Simulation summary

HSE06 predicts that Ga2SnTe (space group I-42d) has a theoretical least direct gap of 0.70 eV.

r²SCAN predicts that infinite-layer SrFeO2 (space group P4/mmm) has a bulk modulus of 119 GPa.